Simulation summary

When a Si atom (bonded to 1 H at 1.49 Å, 2 O at 1.62 to 1.63 Å and 1 Si at 2.37 Å; bonded to the added H; 0.1 Å into the Si from the Si/SiO2 interface at the channel's upper face) at interstitial H (charge 0; spin moment 1 μB; 0.2 Å into the Si from the Si/SiO2 interface at the channel's upper face) in a stack of HfO₂/SiO₂/Si(001) is calculated with r2SCAN ΔSCF on HSE06 geometries (remark: atoms' shifts narrowly missed their lab check; one small model of the interface; the mean of any spin-split line; the frozen core made Si's shifts 12% too large in test molecules), the XPS binding-energy shift of Si 2p from the same atom's defect-free value is 0.03 eV.